Calculated properties

A neutral Cu interstitial (Cu<sub>i</sub>) in BiGe<sub>2</sub>Sb<sub>3</sub>Te<sub>8</sub> (Pm, No. 6) (28-site supercell, all Δμ = 0 relative to the elemental phases) was studied in AM05 (remark: doubtful: it includes the strain energy of another functional's geometry), where its ΔE<sub>f</sub> equals 0.91 eV.
A neutral B-on-Ga antisite (site 1 of 2) in Ga2BP3 (Cc) (36-atom cell, from the pure elements) was studied in SevenNet-0 (machine-learned potential), where its ΔE<sub>f</sub> equals 0.77 eV.
A neutral Au vacancy (V<sub>Au</sub>) in fluorite-type AuIn<sub>2</sub> (24-atom simulation cell, In-rich chemical potentials) was studied in MACE-MPA-0 (machine-learned potential), where its ΔE<sub>f</sub> equals 0.49 eV.
Neutral antisite Al on the Ti sublattice (Al<sub>Ti</sub>) in Al<sub>2</sub>C<sub>2</sub>TiV<sub>3</sub> (P3m1, No. 156) (32-site supercell, all Δμ = 0 relative to the elemental phases) was studied in revPBE (remark: doubtful: it includes the strain energy of another functional's geometry), where its ΔE<sub>f</sub> equals 1.65 eV.
Within WC, a neutral Zn vacancy in rock-salt ZnO (Fm-3m) (32-atom cell, Zn-rich) (remark: doubtful: it includes the strain energy of another functional's geometry) is found to have a ΔE<sub>f</sub> of 4.66 eV.
A neutral Nb-on-Al antisite (site 1 of 6) in TiTa2NbAl12 (Pmmm) (32-atom cell, from the pure elements) was studied in MACE-MPA-0 (machine-learned potential), where its ΔE<sub>f</sub> equals 1.35 eV.
Within MACE-MPA-0+D3(BJ) (machine-learned potential), a neutral Al vacancy (site 1 of 3) in Al2O3 (R-3) (70-atom cell, O-rich) is found to have a ΔE<sub>f</sub> of 2.89 eV.
Within MACE-MPA-0 (machine-learned potential), neutral antisite Ti on the Sn sublattice (Ti<sub>Sn</sub>) in SnTe<sub>4</sub>Ti (P2/m, No. 10) (24-site supercell, all Δμ = 0 relative to the elemental phases) (remark: doubtful: it includes the strain energy of another functional's geometry) is found to have a ΔE<sub>f</sub> of -1.58 eV.
A neutral B interstitial in TiNi2AuZn2 (P4mm) (24-atom cell, from the pure elements) was studied in GGA-PBE, where its ΔE<sub>f</sub> equals 0.31 eV.
A neutral Hf vacancy (V<sub>Hf</sub>) (site 3 of 3) in C<sub>5</sub>Hf<sub>3</sub>NbTi (Cm, No. 8) (30-site supercell, all Δμ = 0 relative to the elemental phases) was studied in GGA-PBEsol, where its ΔE<sub>f</sub> equals 9.44 eV.
A neutral S vacancy (V<sub>S</sub>) (next to 3 Sb) in BiS<sub>2</sub>Sb<sub>3</sub>Te<sub>4</sub> (Cm, No. 8) (30-site supercell, all Δμ = 0 relative to the elemental phases) was studied in RPBE+D3 (remark: doubtful: it includes the strain energy of another functional's geometry), where its ΔE<sub>f</sub> equals 1.40 eV.
A neutral Na vacancy (V<sub>Na</sub>) in monoclinic sodium hydroxide (P2<sub>1</sub>/m, No. 11) (24-site supercell, all Δμ = 0 relative to the elemental phases) was studied in GGA-PBEsol, where its ΔE<sub>f</sub> equals 3.89 eV.